Formula  System  Functional  Remark  0/-1 transition energy with respect to the valence-band top of monoclinic HfO₂ [eV]
interstitial-type H defect near the interface of a monoclinic HfO₂(001) layer on non-crystalline SiO₂  on the a-SiO₂ side, 0.9 Å from interface 1, bonds: 1 O at charge +1, 1 Si at charge -1  HISS  one site in one model; a metastable level in HSE06; the H stays a proton, with its electrons on the stack's own atoms; the same calculation in HSE06 missed its lab check  3.35